compound, space group, theory, result, experiment
Zr2Ni2Cu5, C2/m, DFT (r2SCAN), "αV/3 at 300 K (r2SCAN, full QHA) 12.3 ppm/K; proportion of the positive part of the thermal expansion coefficient α at 300 K cancelled by phonons with Grüneisen parameter γ < 0, from the r2SCAN functional 0.00 %", -
chalcopyrite magnesium silicon arsenide, -, DFT (r2SCAN), "αV/3 at 300 K (r2SCAN, full QHA) 5.1 ppm/K; proportion of the positive part of the thermal expansion coefficient α at 300 K cancelled by phonons with Grüneisen parameter γ < 0, from the r2SCAN functional 21 %; minimum eigenvalue of the thermal expansion tensor at T = 300 K calculated with r2SCAN -2.8 ppm/K; maximum coefficient of linear thermal expansion in any direction at 300 K (r2SCAN) 8.9 ppm/K", -
LiRhAl2, Cmcm, DFT (r2SCAN), "αV/3 at 300 K (r2SCAN, full QHA) 13.5 ppm/K; proportion of the positive part of the thermal expansion coefficient α at 300 K cancelled by phonons with Grüneisen parameter γ < 0, from the r2SCAN functional 0.00 %", -
HfTa2Co2CuInSn2, P3m1, DFT (r2SCAN), "αV/3 at 300 K (r2SCAN, full QHA) 7.8 ppm/K; proportion of the positive part of the thermal expansion coefficient α at 300 K cancelled by phonons with Grüneisen parameter γ < 0, from the r2SCAN functional 0.00 %", -
gold, P63/mmc, r²SCAN+rVV10, "αV/3 at 300 K (r2SCAN, full QHA) 14.7 ppm/K; proportion of the positive part of the thermal expansion coefficient α at 300 K cancelled by phonons with Grüneisen parameter γ < 0, from the r2SCAN functional 3 %", "Au (fcc, Fm-3m): linear thermal expansion coefficient 14.2 10⁻⁶/K (293 K)"